{"formula": "3C-SiC", "sg": "F-43m", "case": "Ca on C's site, charge +3, 1 unpaired electron, Ca relaxed off the site, no free-carrier scattering", "xc": "PBEsol (partly with r2SCAN force constants) + T-matrix and Boltzmann transport", "remark": "the same calculation in r2SCAN missed its lab check on dopants that give free carriers; the defect's scattering is probably a little low; leaves out scattering by the defect's spin or reorientation; may not be converged in the phonon mesh; from a small supercell, whose images affect the defect strongly", "threshold defect concentration (lowering the lattice thermal conductivity at 300 K by 10%) [cm⁻³]": 2e+18, "threshold defect concentration (lowering the lattice thermal conductivity at 300 K by 50%) [cm⁻³]": 3.3e+19}
{"formula": "α-aluminum oxide", "sg": "#167", "case": "Mg at the Al position (Mg(Al)), charge state -1, free-carrier scattering neglected, directionally averaged", "xc": "PBEsol (partly with r2SCAN force constants) + T-matrix and Boltzmann transport", "remark": "the same calculation in r2SCAN missed its lab check on dopants that give free carriers; the defect's scattering is probably a little low", "threshold defect concentration (lowering the lattice thermal conductivity at 300 K by 10%) [cm⁻³]": 3.3e+20}
{"formula": "B1 magnesia", "case": "As at the O position (As(O)), q = -1, without phonon-carrier scattering", "xc": "HSE06 (partly with r2SCAN force constants) + T-matrix and Boltzmann transport", "remark": "the same calculation in r2SCAN missed its lab check on dopants that give free carriers; the defect's scattering is probably a little low", "threshold defect concentration (lowering the lattice thermal conductivity at 300 K by 10%) [cm⁻³]": 1.5e+19, "threshold defect concentration (lowering the lattice thermal conductivity at 300 K by 50%) [cm⁻³]": 2.5e+20}
{"formula": "aluminum antimonide (AlSb)", "sg": "#216", "case": "Si at the Al position (Si(Al)), q = +1, without phonon-carrier scattering", "xc": "PBEsol (partly with r2SCAN force constants) + T-matrix and Boltzmann transport", "remark": "the same calculation in r2SCAN missed its lab check on dopants that give free carriers; the defect's scattering is probably a little low", "threshold defect concentration (lowering the lattice thermal conductivity at 300 K by 10%) [cm⁻³]": 5.8e+19}
{"formula": "β-silicon nitride", "sg": "#176", "case": "Na at the Si position (Na(Si)), charge state -3, free-carrier scattering neglected, directionally averaged", "xc": "r2SCAN + T-matrix and Boltzmann transport", "remark": "this method missed its lab check on dopants that give free carriers; the defect's scattering is probably a little low; this method makes the pure crystal's conductivity far too high; a defect's relative effect may be much too large", "threshold defect concentration (lowering the lattice thermal conductivity at 300 K by 10%) [cm⁻³]": 2.4e+18, "threshold defect concentration (lowering the lattice thermal conductivity at 300 K by 50%) [cm⁻³]": 3.3e+19}
{"formula": "cubic BAs", "sg": "F-43m", "case": "interstitial Si, charge +2, no free-carrier scattering", "xc": "PBEsol (partly with r2SCAN force constants) + T-matrix and Boltzmann transport", "remark": "the same calculation in r2SCAN missed its lab check on dopants that give free carriers; from a small supercell, whose images affect the defect strongly", "threshold defect concentration (lowering the lattice thermal conductivity at 300 K by 10%) [cm⁻³]": 3.3e+17, "threshold defect concentration (lowering the lattice thermal conductivity at 300 K by 50%) [cm⁻³]": 3.7e+18}
{"formula": "indium gallium zinc oxide (ZnInGaO4)", "sg": "#160", "case": "Be at the In position (Be(In)), orientation-averaged, ordered approximant, defect charge state q = -1 with Be off-center, free-carrier scattering not included", "xc": "r2SCAN + T-matrix and Boltzmann transport", "remark": "this method missed its lab check on dopants that give free carriers; the defect's scattering is probably a little low; the real, disordered material conducts heat much less well", "threshold defect concentration (lowering the lattice thermal conductivity at 300 K by 10%) [cm⁻³]": 4.8e+19, "threshold defect concentration (lowering the lattice thermal conductivity at 300 K by 50%) [cm⁻³]": 8.8e+20}
{"formula": "diamond-cubic germanium", "case": "C substitutional (C(Ge)), charge-neutral", "xc": "PBEsol (partly with r2SCAN force constants) + T-matrix and Boltzmann transport", "remark": "the same calculation in r2SCAN missed its lab check; the host's gap nearly or wholly closes in this functional; sensitive to a small gap between the defect's levels", "threshold defect concentration (lowering the lattice thermal conductivity at 300 K by 10%) [cm⁻³]": 3.9e+19, "threshold defect concentration (lowering the lattice thermal conductivity at 300 K by 50%) [cm⁻³]": 8.4e+20}
{"formula": "3C-gallium(III) phosphide", "case": "O at the P position (O(P)), q = +1, without phonon-carrier scattering", "xc": "r2SCAN + T-matrix and Boltzmann transport", "remark": "this method missed its lab check on dopants that give free carriers; the defect's scattering is probably a little low", "threshold defect concentration (lowering the lattice thermal conductivity at 300 K by 10%) [cm⁻³]": 8.2e+17, "threshold defect concentration (lowering the lattice thermal conductivity at 300 K by 50%) [cm⁻³]": 2.7e+19}
{"formula": "c-silicon", "case": "Se substitutional (Se(Si)), q = +1, 1 unpaired spin, without phonon-carrier scattering", "xc": "PBEsol (partly with r2SCAN force constants) + T-matrix and Boltzmann transport", "remark": "the same calculation in r2SCAN missed its lab check on dopants that give free carriers; leaves out scattering by the defect's spin or reorientation; from a small supercell, whose images affect the defect strongly", "threshold defect concentration (lowering the lattice thermal conductivity at 300 K by 10%) [cm⁻³]": 4.9e+18, "threshold defect concentration (lowering the lattice thermal conductivity at 300 K by 50%) [cm⁻³]": 1e+20}
{"formula": "zinc-blende gallium(III) arsenide", "sg": "#216", "case": "H at an interstitial site (H(i)), q = -1, without phonon-carrier scattering", "xc": "r2SCAN + T-matrix and Boltzmann transport", "remark": "this method missed its lab check on dopants that give free carriers; the defect's scattering is probably a little low", "threshold defect concentration (lowering the lattice thermal conductivity at 300 K by 10%) [cm⁻³]": 7.9e+18, "threshold defect concentration (lowering the lattice thermal conductivity at 300 K by 50%) [cm⁻³]": 1.4e+20}
{"formula": "2H-aluminum nitride", "case": "Sr at the Al position (Sr(Al)), charge state -1, free-carrier scattering neglected, directionally averaged", "xc": "HSE06 (partly with r2SCAN force constants) + T-matrix and Boltzmann transport", "remark": "the same calculation in r2SCAN missed its lab check on dopants that give free carriers; the defect's scattering is probably a little low", "threshold defect concentration (lowering the lattice thermal conductivity at 300 K by 10%) [cm⁻³]": 1.8e+18, "threshold defect concentration (lowering the lattice thermal conductivity at 300 K by 50%) [cm⁻³]": 3.9e+19}
{"formula": "cubic indium(III) phosphide", "sg": "#216", "case": "F at the P position (F(P)), +2 charge state, F displaced from the lattice site on relaxation, without phonon–carrier scattering", "xc": "PBEsol (partly with r2SCAN force constants) + T-matrix and Boltzmann transport", "remark": "the same calculation in r2SCAN missed its lab check on dopants that give free carriers; the defect's scattering is probably a little low; rough, as an atom is too loosely held to be harmonic", "threshold defect concentration (lowering the lattice thermal conductivity at 300 K by 10%) [cm⁻³]": 4.2e+17, "threshold defect concentration (lowering the lattice thermal conductivity at 300 K by 50%) [cm⁻³]": 1.1e+19}
{"formula": "zinc-blende boron nitride", "case": "H at an interstitial site (H(i)), q = +1, without phonon-carrier scattering", "xc": "r2SCAN + T-matrix and Boltzmann transport", "remark": "this method missed its lab check on dopants that give free carriers; the defect's scattering is probably a little low; rough, as an atom is too loosely held to be harmonic", "threshold defect concentration (lowering the lattice thermal conductivity at 300 K by 10%) [cm⁻³]": 7.8e+18, "threshold defect concentration (lowering the lattice thermal conductivity at 300 K by 50%) [cm⁻³]": 1.4e+20}
{"formula": "beta-gallium(III) oxide", "case": "F at the O position (F(O)), O site (CN = 3, two octahedral Ga neighbors), defect charge +1, carrier scattering of phonons excluded, mean over crystal directions", "xc": "HSE06 (partly with r2SCAN force constants) + T-matrix and Boltzmann transport", "remark": "the same calculation in r2SCAN missed its lab check on dopants that give free carriers; the defect's scattering is probably a little low", "threshold defect concentration (lowering the lattice thermal conductivity at 300 K by 10%) [cm⁻³]": 2.1e+20}
{"formula": "zinc-blende boron phosphide", "sg": "#216", "case": "Si at the B position (Si(B)), q = +1, without phonon-carrier scattering", "xc": "HSE06 (partly with r2SCAN force constants) + T-matrix and Boltzmann transport", "remark": "the same calculation in r2SCAN missed its lab check on dopants that give free carriers", "threshold defect concentration (lowering the lattice thermal conductivity at 300 K by 10%) [cm⁻³]": 7.4e+18, "threshold defect concentration (lowering the lattice thermal conductivity at 300 K by 50%) [cm⁻³]": 1.7e+20}